DFT results

## romarchite (tin monoxide), iron dopant on a tin site, substitution level 1/16
DFT-HSE06 results
density of states N(E) averaged over approximately EF ± 0.4 eV: 0.009 states/eV per atom
net spin magnetization integrated over the cell: 4 Bohr magnetons
maximum site-projected spin moment: 3.540 Bohr magnetons

## FeCo2Ga (Fm-3m), Ir substituting for Ga, 1 in 8
r2SCAN+rVV10 results
density of states N(E) averaged over approximately EF ± 0.4 eV: 0.341 states/eV per atom
spin polarization near the Fermi level: -0.12 %
net spin magnetization integrated over the cell: 46.01 Bohr magnetons
maximum site-projected spin moment: 3.025 Bohr magnetons

## Zr6FeBi2 (P31m, #157), tin dopant on a bismuth site, substitution level 1/6
DFT-PBEsol results
density of states N(E) averaged over approximately EF ± 0.4 eV: 1.015 states/eV per atom

## Ir3Ni (P4/mmm, #123), platinum dopant on a nickel site, substitution level 1/8
DFT-r2SCAN results
density of states N(E) averaged over approximately EF ± 0.4 eV: 1.078 states/eV per atom

## Ba2Ga3Al (Fmmm, #69)
DFT-HSE06 results
density of states N(E) averaged over approximately EF ± 0.4 eV: 0.471 states/eV per atom

## CaIrAl6 (P4/mmm, #123)
DFT-HSE06 results
density of states N(E) averaged over approximately EF ± 0.4 eV: 0.297 states/eV per atom

## Ti3Ir2NiSi3 (P-62m, #189)
DFT-r2SCAN results
density of states N(E) averaged over approximately EF ± 0.4 eV: 0.653 states/eV per atom
polycrystalline shear modulus in the Voigt-Reuss-Hill approximation: 73.31 GPa
Young's modulus (Voigt–Reuss–Hill average): 196.9 GPa
elastic constant C11: 317.2 GPa
elastic constant C12: 206.3 GPa
elastic constant C13: 145.8 GPa

## Ni9Ge2As (P4/mmm, #123), neutral arsenic-site vacancy, periodic cell with 48 atoms
DFT-r2SCAN results
density of states N(E) averaged over approximately EF ± 0.4 eV: 0.768 states/eV per atom

## Mg6Ag2Ga (P-3m1, #164), neutral silver-on-magnesium antisite (next to 4 Ag, 3 Ga and 7 Mg), periodic cell with 36 atoms
DFT (LDA) results
density of states N(E) averaged over approximately EF ± 0.4 eV: 0.280 states/eV per atom

## Sr2CaPd4In3 (C222, #21), barium dopant on a strontium site, substitution level 1/6
AM05 results
density of states N(E) averaged over approximately EF ± 0.4 eV: 0.550 states/eV per atom

## Ca3Ir4Sn4 (I-42m, #121), cadmium dopant on a tin site, substitution level 1/12
DFT-HSE06 results
density of states N(E) averaged over approximately EF ± 0.4 eV: 0.393 states/eV per atom

## Ni2GaS3 (Cc, #9), neutral gallium-on-nickel antisite (site 2 of 2), periodic cell with 36 atoms
WC results
density of states N(E) averaged over approximately EF ± 0.4 eV: 0.717 states/eV per atom